DFT results

La2Zn2AsSbO2 [P4mm], In substituting for Zn, 1 in 8 by HSE06 → theoretical widest gap near the Fermi level 0.417 eV, theoretical gap between filled and empty levels 0.000 eV